DFT results

1. trigonal Li₈LuScTi₄Te₁₃ [P3m1]: DFT (r2SCAN) volume 25.2 Å^3/atom
2. trigonal ordered Zr₀.₂₅Ti₀.₇₅Mn₂ [P3m1]: DFT (r2SCAN) bulk modulus K 84 GPa
3. cubic MnRu₃(1 1 1) surface [Pm-3m]: DFT (r2SCAN) E_vac − EF 4.76 eV
4. rhombohedral NiHf₂GeTe₅ [R-3m]: r²SCAN+rVV10 mass per unit volume 7.68 g/cm^3, formation energy with respect to competing phases 26 meV per atom, cohesive energy of the solid 4.58 eV per atom, DOS at EF 0.37 per eV per atom